Computed values

We ran r2SCAN+rVV10//rev-vdW-DF2 on the elementary step CH2CHCHCH2O* + * → CH2CHCHCHO* + H* on Rh(211) (remark: not checked against measurements; the slab's lower magnetic state isn't used) and found that its ΔE_rxn (species adsorbed separately) is -0.85 eV.

We ran ωB97M-V//ωB97X-D3(BJ) on removal of one neutral chlorine atom from gaseous CoHCl⁻ to leave CoH⁻ (remark: not checked against measurements; a ground state's spin is unsure) and found that its dissociation energy at 0 K is 5.52 eV.

We ran DFT-PBEsol on OsGe2 (osmium digermanide) [#12] (relaxed using the r2SCAN functional, b the shortest axis and a the longest) (remark: it has a gap, or nearly one, in some functional, so may be no metal) and found that its resistivity scaling figure of merit ρλ (constant-λ approximation, from orientation-averaged σ) is 83.2 ×10⁻¹⁶ Ω m².

We ran scalar-relativistic r2SCAN on a free pair of neutral phosphorus and thallium atoms (lowest state found, referenced to the free atoms) (remark: not checked against measurements) and found that its interaction energy ΔE_int at 0.25 Å is 11220.1 eV, its interaction energy ΔE_int at 0.3 Å is 7201.1 eV, its interaction energy ΔE_int at 0.35 Å is 4861.2 eV, its interaction energy ΔE_int at 0.4 Å is 3390.9 eV, its interaction energy ΔE_int at 0.45 Å is 2415.0 eV and its interaction energy ΔE_int at 0.5 Å is 1757.0 eV.

When a Cl atom (bonded to 2 Ir of the surface) of reacted SiMeCl3 (split into CH3Cl2Si (on Ir and O) and Cl (on Ir)) on (111) surface of iridium with 25% of its fcc hollows occupied by oxygen in a 2×2 superstructure (coverage 0.98 × 10¹⁴ cm⁻²) is calculated with PBEsol ΔSCF on r2SCAN+rVV10 geometries (remark: its lab check passed, but had no case like this; other products may be lower), the EB(Cl 2p3/2) (EF = 0, calibrated to one experimental line) is 198.24 eV.

We ran r2SCAN+rVV10 on P42/nmc tetragonal Hf0.5Zr0.5O2, Sr on 6.25% of cation sites, compensating O vacancies on 3.12% of O sites (epitaxially strained to the (111) plane of the polar phase at 0% biaxial strain, in its own lowest-energy orientation, single Hf15Zr15Sr2O62 SQS) (remark: the tetragonal cell is distorted, and is tetragonal only on average) and found that its effective coordination number of strontium is 7.3, its mean bond length around Sr is 2.495 angstrom, its effective coordination number of hafnium is 6.7, its mean bond length around Hf is 2.134 angstrom, its effective coordination number of zirconium is 6.7 and its mean bond length around Zr is 2.155 angstrom.

When B2 ScPd is calculated with DFT-PBEsol (remark: not checked against measurements), the total Fermi surface area, summed over both spins is 40.2 Å⁻², the vF (Fermi-surface average) is 6.85 ×10⁵ m/s and the density of states at the Fermi level is 0.673 states/(eV atom).

When intermetallic Pt2In3 [#164] (r2SCAN-optimized geometry) is calculated with PBEsol + Boltzmann transport with a constant mean free path (remark: the same calculation in r2SCAN missed its lab check), the weak-field ordinary Hall coefficient at 295 K with the magnetic field along the a axis is 4.33 ×10⁻¹⁰ m³/C, the RH (ordinary, B → 0, B ∥ c, T = 295 K, negative if electron-like) is 4.65 ×10⁻¹⁰ m³/C and the 295 K ordinary Hall coeff. (low field, avg. over directions, − for electrons, + for holes) is 4.43 ×10⁻¹⁰ m³/C.

We ran rev-vdW-DF2 on Cu in place of one Ru atom in the top plane of the stepped Ru(10-15) surface (remark: this method missed its lab check on pure metals) and found that its Cu_Ru defect formation energy with chemical potentials from solid Cu and solid Ru is -0.34 eV and its solute segregation energy (zero at the corresponding site 3.9 Å deep, negative where this site is more stable) is -1.18 eV.

We ran r2SCAN+rVV10 on zinc blende GaN doped with 58.3% Sc on the cation sites (zero stress, one Sc28Ga20N48 special quasirandom structure (SQS)) and found that its effective coordination number of gallium is 4.0, its mean bond length around Ga is 1.977 angstrom, its effective coordination number of scandium is 4.0, its mean bond length around Sc is 2.085 angstrom, its effective coordination number of nitrogen is 3.9 and its mean bond length around N is 2.033 angstrom.

When a Si atom (bonded to 4 O at 1.61 to 1.64 Å; 5.5 Å into the amorphous SiO2 from the interface) in a stack of SiO2-covered Si(111) (model #2) is calculated with PBEsol ΔSCF on HSE06 geometries (remark: atoms' shifts narrowly missed their lab check; one small model of the interface; the frozen core made Si's shifts 12% too large in test molecules; includes this model's interface dipole), the Si 2p core-level shift with respect to the mean binding energy in the silicon interior is 3.90 eV, the Si 2p XPS shift (initial-state part, referenced to the average peak position inside the Si) is 1.55 eV and the Si 2p final-state shift vs. the mean BE inside the Si layer is 2.35 eV.

When the gas-phase reaction SiMe3(OtBu) → SiMe3(OH) + Me2C=CH2 is calculated with ωB97M(2)//PBE0-D3(BJ) (remark: not checked against measurements), the ΔH_rxn at 298 K is 58.8 kJ/mol.

We ran RPBE + defect scattering theory on Ge on Ni's site in NiSi [Pnma] (remark: not checked against measurements) and found that its direction-averaged residual resistivity per atomic percent in the dilute limit is 19.5 μΩ cm per at.%.

We ran DFT (r2SCAN) on an isolated [100] nanowire with a diameter of 0.78 nm, made of CoSi (cobalt monosilicide) [#198] (20 atoms per unit cell, composition Co10Si10) and found that its bond deficit of the ideal cut normalised to the bulk bond count (r_cut = 2.75 Å) is 31 % and its ratio of undercoordinated to total atoms Nuc/N_tot for the ideal bulk truncation is 80 %.

We ran r2SCAN+rVV10 on the reaction Si-O + HF → Si-F + H-O of one molecule with one Si-O bond in Zn2SiO4 (amorphous) (for one 1.6 Å Si–O bond chosen for a low-energy transition state, attacked Si bonded to 4 O, leaving O bonded to 1 Si and 1 Zn with a bond angle of 109°) (remark: a learned potential made the glass; a higher saddle may lie on the way) and found that its theoretical Eg (Γ point, TS) is 2.77 eV.

We ran detailed balance with unit sticking on r2SCAN+rVV10//rev-vdW-DF2 on the CH3NNH adsorbate on Pt(111) (remark: the same calculation in rev-vdW-DF2 missed its lab check on binding energies) and found that its desorption rate constant at 200 °C, log10(k/s⁻¹) is -2.8, its desorption rate constant at 300 °C, log10(k/s⁻¹) is 0.6 and its desorption rate constant at 400 °C, log10(k/s⁻¹) is 3.0.

When butanethiol adsorbed on H/Si(100)-(2×1) at one H per dimer atom (cell footprint 1.18 nm²) is calculated with r2SCAN+rVV10, the adsorption-induced dipole moment per cell, positive if its positive end points away from the surface is 0.20 e Å, the ZPE correction to the adsorption energy is 0.02 eV and the harmonic adsorption entropy at 250 °C and 1 bar is -162 J/(mol K).

We ran HSE06 (relaxed in HSE06) + transition-state theory with r2SCAN prefactors on V_O defect in amorphous InGaZnO4 generated with a cooling rate of 3 K/ps (structure 3, 168 atoms per cell) (remark: a learned potential made the glass; not checked against measurements) and found that its log D (base 10, D in cm²/s) at 100 °C with EF pinned at the CBM and trapping in the 0 charge state is -18.8, its log D (base 10, D in cm²/s) at 200 °C with EF pinned at the CBM and trapping in the 0 charge state is -15.0, its log D (base 10, D in cm²/s) at 300 °C with EF pinned at the CBM and trapping in the 0 charge state is -12.6 and its log D (base 10, D in cm²/s) at 400 °C with EF pinned at the CBM and trapping in the 0 charge state is -11.0.

When the gas-phase dissociation As(SiMe3)Cl2 → As(SiMe3)Cl + Cl is calculated with B2GP-PLYP-D3(BJ)//ωB97X-D3(BJ) (remark: not checked against measurements), the BDE at 0 K is 3.20 eV.

We ran r2SCAN+rVV10 on the band of the symmetric C-H stretch of CH3 bonded to N (3 modes per cell) at the reacting site before the step O-H* + O-Hf(NEtMe)3* → (O)2Hf(NEtMe)2* + HNEtMe (earlier: Hf(NEtMe)4 binds at O-H and loses NEtMe as HNEtMe) on a-SiO2 (4.1 OH/nm²) (cell covering 1.5 square nanometres) (remark: one small patch, and a learned potential made the glass) and found that its mean bond distance of the stretching bonds is 1.100 angstrom and its axial component of the bond's Cartesian interatomic force constant is 27.8 eV/Å².

When the reaction HfCp(NMe2)3 → C11H22HfN3* + H* (by C-H scission; HfCp(NMe2)3 = (cyclopentadienyl)tris(dimethylamido)hafnium) at a full inhibitor layer of butylphosphonic acid (bound by BuPO3H2 → PC4H10O3* + ½ H2; 5.4 per nm²) on clean Cu(111) (cell footprint 1.48 nm²) is calculated with rev-vdW-DF2//r2SCAN+rVV10 (remark: not checked against measurements; a surface atom is drawn up, over an unknown barrier; from a constrained structure, not a true saddle; the inhibitors move aside, over an unknown barrier), the ETS − E(separated reactants) is 3.41 eV, the activation energy Ea referenced to the adsorbed state is 3.90 eV and the increase in TS energy caused by the inhibitor, relative to the uninhibited surface, each at its best site is 3.75 eV.

We ran a collision-limit estimate on PBE0-D3(BJ) on the gas-phase reaction SbMe2(OEt) → SbMe2 + OEt (remark: not checked against measurements) and found that its log10 of an upper bound on the high-pressure rate constant in s⁻¹ at 200 °C is -10.7, its log10 of an upper bound on the high-pressure rate constant in s⁻¹ at 300 °C is -5.4 and its log10 of an upper bound on the high-pressure rate constant in s⁻¹ at 400 °C is -1.7.

We ran B2GP-PLYP-D3(BJ)//ωB97X-D3(BJ) on the dissociation of InFCl into InF and Cl in the gas phase (remark: not checked against measurements) and found that its BDE at 0 K is 1.63 eV.

We ran PBEsol on r2SCAN+rVV10 geometries on a shorted FeCAP made of (001)-oriented Pca21 Hf0.5Zr0.5O2 and W(110) electrodes (8 cation planes thick, ordered alloy, bcc W strained to fit the film, abrupt single-domain model, polarization counted from cubic fluorite, with Ta in place of all the outermost cations and 1/2 O added for each outermost cation at its top interface, at the bottom electrode) (remark: the same calculation in r2SCAN+rVV10 missed its lab check; includes any change in the interface's bonding) and found that its change in the interfacial barrier EC − EF on ferroelectric switching (P away from minus toward the electrode) is -0.39 eV.